NaScAs2O7 (C2)
functional: PBEsol
remark: without LO-TO splitting
highest-frequency Γ mode without LO–TO splitting: 888 cm⁻¹

ordered Ga0.5In0.5P (C2/m)
functional: r2SCAN
atomic volume: 23.0 A^3/atom

SrIn2Se4 (I422)
functional: BEEF-vdW
frequency of the lowest Γ-point optical mode (negative values denote imaginary frequencies): 34.76 cm⁻¹

CuC2NH2Br (P-1), +1.2% biaxial strain in the (010) plane
functional: r²SCAN+D3(BJ)
maximum first-shell bond length around hydrogen: 1.083 angstrom

Ti4HfC4 (I4/m)
functional: optB88-vdW+SOC
density of states within about 0.2 eV of the Fermi energy: 0.293 states/eV per atom

ordered Al2Se1.5S1.5 (Cm), +1% uniaxial strain along [001]
functional: HSE06+D3(BJ)
theoretical Eg^dir: 2.378 eV
strain energy Es: 0.711 meV atom⁻¹
uniaxial normal stress (compression negative): 1.129 GPa

Cd2SnSiP4 (I-42m)
functional: r²SCAN+SOC
atomic volume: 23.2 A^3/atom

YZnP (P-6m2)
functional: SevenNet-0 (machine-learned potential)
atomic volume: 18.9 A^3/atom